Computed values

Se vacancy near the interface of amorphous HfO2 on monolayer WSe2, at a depth of 1.6 Å in single-layer WSe2 from interface 1
functional: TASK
remark: one site in one model; one charge is only metastable; the same calculation in HSE06 missed its lab check
ε(-1/-2) − E_VBM (monolayer WSe2): 1.68 eV